Computed values

r2SCAN gives A15 Nb3Ga a density of states within about 0.4 eV of the Fermi level of 1.209 states/eV per atom.
PBEsol gives the neutral C self-interstitial (C(i)) in cubic Ti2C (Fd-3m) (24-site supercell) a density of states within about 0.4 eV of the Fermi level of 0.516 states/eV per atom.